When a Zn atom (bonded to 3 O; 2.57 Å from the defect) at an O vacancy (charge 0; the missing O was bonded to 2 In and 2 Zn; nearest metals In at 2.1 Å, In at 2.1 Å, Zn at 2.5 Å, Zn at 2.6 Å and Ga at 3.7 Å) in amorphous InGaZnO4 of low density (5.24 g/cm³) is calculated with r²SCAN (remark: such values missed their lab check; a learned potential made the glass; includes a lasting rearrangement of the glass), the quadrupole coupling C_Q of ⁶⁷Zn is 47.5 MHz and the field-gradient asymmetry η is 0.89.